First-principles data

Compound  Symmetry  Theory  Remark  Mean electron mass [m_e]
magnesium tungstate (MgWO4)  Cmcm, no. 63  vdW-DF-cx  doubtful  4.00